{"compound": "single Cu adatom on Ta(110) with Sb in a quarter of its top layer", "method": "transition-state theory on RPBE with r2SCAN+rVV10's prefactor", "remark": "not checked against measurements; the adatom is metastable, as it's lower once it enters or rearranges the surface; probably depends on the cell's size; the added element's arrangement is assumed; the prefactor is assumed, and may be tenfold off", "rate per path of exchange with a surface atom (25 °C) [s⁻¹]": 11, "rate per path of exchange with a surface atom (100 °C) [s⁻¹]": 2000, "rate per path of exchange with a surface atom (250 °C) [s⁻¹]": 770000, "rate per path of exchange with a surface atom (400 °C) [s⁻¹]": 2.1e+07}
{"compound": "one Ti atom adsorbed on the Cu(110) slab with an applied equibiaxial tensile strain of 1.5%", "method": "transition-state theory on PBEsol with r2SCAN+rVV10's prefactor", "remark": "not checked against measurements; the adatom is metastable, as it's lower once it enters or rearranges the surface; the prefactor is assumed, and may be tenfold off; only a scale, as the barrier is under 3 kT", "rate per path of exchange with a surface atom (400 °C) [s⁻¹]": 1.3e+11}